With r²SCAN, we obtain for Zr3GeO8 (I-42m) an electron polaron level depth (E_CBM − ε_pol) of 1.30 eV and an electron self-trapping energy of 0.50 eV.
With r²SCAN, we obtain for calcium pyrovanadate (P-1) an electron polaron level depth (E_CBM − ε_pol) of 1.80 eV and an electron self-trapping energy of 0.86 eV.